First-principles data

SrCo$_{3}$O$_{4}$ [Pm-3m] / PET-OMat-S (machine-learned potential) (remark: without LO-TO splitting) / highest phonon wavenumber at q = 0 (without LO–TO splitting) 577 cm⁻¹
Zn3GeO4 [R3m] / rVV10 (remark: doubtful: the gap is so narrow that the bands may be crossed or inverted) / calculated direct band gap 0.642 eV
GeBi$_{2}$Te$_{4}$ [R-3m] / rev-vdW-DF2 / formation energy -0.19 eV/atom; vs expt.: formation enthalpy -114 kJ/mol
NaScPd6O8 [Pm-3] / GGA-PBE (remark: doubtful) / minimum optical phonon frequency ω$_{min}$ at the Γ point (imaginary modes negative) 72.97 cm⁻¹